Simulation summary

* 4H-SiC, substitutional La impurity at the Si site, 4H polytype, quasi-cubic Si site, q = 0, spin moment 1 μ<sub>B</sub>, isotropic average: r²SCAN + T-matrix and Boltzmann transport (remark: this method missed its lab check; leaves out scattering by the defect's spin or reorientation) k<sub>L</sub> (300 K, defect conc. 1e17 cm⁻³) 422 W m-1 K-1, phonon heat conductivity for 1 × 10¹⁸ defects per cubic centimetre at 300 K 388 W m-1 K-1, lattice thermal conductivity at 300 K for a defect concentration of 1 × 10¹⁹ cm⁻³ 285 W m-1 K-1, κ<sub>latt</sub>(300 K) at a defect concentration of 1×10²⁰ cm⁻³ 121 W m-1 K-1
* ZnInGaO<sub>4</sub> [#160], substitutional Cr impurity at the In site, 1×10²⁰ neutral defects per cm³, each with 3 unpaired electrons, host modeled as ordered: HSE06 (partly with r²SCAN force constants) + T-matrix and Boltzmann transport (remark: the same calculation in r2SCAN missed its lab check; leaves out scattering by the defect's spin or reorientation; the real, disordered material conducts heat much less well) κ<sub>L</sub> ∥ c at 300 K 17.1 W m-1 K-1